Computed values

Sc2TeO6 (No. 150) was studied in HSE, where its calculated E_gap equals 5.05 eV.

Within HSE06+D3, Zr3Te4S2 (P3m1) is found to have a calculated E_gap of 0.00 eV.

Ti8C3N (No. 166) was studied in r²SCAN, where its calculated E_gap equals 0.00 eV.

Pr3Mo2N6 (Immm) (no spin) was studied in r²SCAN (remark: 4f levels left out), where its calculated E_gap equals 0.00 eV.

CuHg2AlS4 (No. 82) was studied in HSE, where its calculated E_gap equals 1.34 eV.

NaSmO2 (No. 166) was studied in HSE (remark: 4f levels left out), where its calculated E_gap equals 5.68 eV.

AgBi2F12 (No. 2) was studied in HSE, where its calculated E_gap equals 2.88 eV.

Sr3Sb2Te2S4 (R-3m) was studied in HSE, where its calculated E_gap equals 1.27 eV.